Simulation summary

hybrid DFT (HSE06) predicts that Cd on the Zn site (Cd_{Zn}) in LiNbO3-type zinc metagermanate (1 of 8 replaced) has a substitution energy E_sub of 1.30 eV. hybrid DFT (HSE06) gives cubic CaHfIrGa (space group F-43m) a volume of 17.7 Å³/atom.